LuCuP2Se6 in P-31c
functional: r2SCAN meta-GGA
remark: doubtful: it includes the strain energy of another functional's geometry
ΔEf: -0.62 eV/atom